Calculated properties

Q: What does vdW-DF3-opt1 give for a calcium-for-copper substitution in T′-CuLa2O4 [#139] (on 1 of 5 sublattice sites) (remark: doubtful: a missing or small moment may come from starting with too little spin, or none)?
A: The density of states within about 0.4 eV of the Fermi level is 0.083 states/eV per atom.

Task: estimate the BLYP result for a (100)-oriented surface of CuP2Zr [#129] (5.3 Å thick film).
Answer: work function 4.0 eV

Task: estimate the PET-OMat-S (machine-learned potential) result for a (110)-oriented surface of Ti3W2Zn [#123] (9.0 Å thick film).
Answer: surface energy 2.0 J/m²

Q: What does PBEsol give for Co2GeRuSi2 [#99]?
A: The density of states within about 0.2 eV of the Fermi level is 0.639 states/eV per atom, the spin polarisation near the Fermi level is -26.88 %, the shear modulus (Hill average) is 50.40 GPa, the Young's modulus (Hill average) is 139.9 GPa, the elastic constant C11 is 309.5 GPa and the elastic constant C12 is 201.6 GPa.

Q: What does HSE06 give for a ruthenium-for-gallium substitution in zinc blende AsGa (on 1 of 16 sublattice sites)?
A: The calculated widest gap near the Fermi level is 0.735 eV, the calculated gap between filled and empty levels is 0.000 eV, the net spin moment of the cell is 1 μB and the largest spin moment on one atom is 0.690 μB.
In the lab, undoped AsGa (sphalerite, F-43m) shows a band gap of 1.43 eV (at Γ).

Q: What does r2SCAN+SOC give for P substituting for Ge (next to 4 Si) in SnSiGe2 [P-4m2] (1 in 16) (remark: doubtful)?
A: The substitution energy is 0.3 eV.

Task: estimate the r2SCAN+D3(BJ) result for AlInB6N6P2 [C2].
Answer: mean distance from Al to its 5 nearest neighbours 1.986 Å and mean distance from In to its 5 nearest neighbours 2.947 Å

Q: What does PBEsol give for a neutral O vacancy (next to 2 Fe and 1 Sc) in ScBiFe2O6 [Amm2] (30-atom cell) (remark: not the ground state)?
A: The calculated widest gap near the Fermi level is 0.231 eV and the calculated gap between filled and empty levels is 0.231 eV.